DFT results

monoclinic tricobalt tetraselenide, (001) surface, 10.6 Å film / PBEsol / average nearest-neighbor distance 2.271 angstrom / distance between the top and bottom atomic planes of the slab 9.829 angstrom / minimum interatomic distance 2.218 angstrom